compound, space group, system, theory, nitrogen-14 hyperfine interaction tensor eigenvalue closest to zero [MHz], ¹⁴N principal hyperfine coupling constant (middle by magnitude) [MHz], largest-magnitude principal value of the ¹⁴N hyperfine tensor [MHz], core polarisation term of the ¹⁴N isotropic HFCC [MHz]
β-Si3N4, P63/m, "vacancy of Si, charge -1, spin 1/2, about C1 symmetry, nucleus: N with 2 Si at 1.69 Å, with the most spin", hybrid DFT (HSE06), -3.21, -4.57, 107, -36.5
wurtzite GaN, P63mc, "Ga on N's site, charge +2, spin 1, about C3v symmetry, nucleus: N with 4 Ga at 1.89 to 2.00 Å, 3.15 Å from the atom with the most spin, mean of 3 alike", hybrid DFT (HSE06), 1.00, 1.03, 1.80, -0.15